Simulation summary

Compound	Symmetry	Method	Result
In$_5$IrCa	P4/mmm, No. 123	DFT-PBE	formation energy -0.30 eV/atom
LuLa$_5$F$_{18}$	P1, No. 1	DFT-r2SCAN	magnetic moment 0.00 μ_B/atom
MoCu$_2$Te$_4$	I$\bar{4}$2m, No. 121	rev-vdW-DF2	crystallographic density D$_x$ 6.34 g/cm3
Pb$_3$GeS$_4$	R3m, No. 160	DFT-HSE06	atomic volume 26.1 Å³ per atom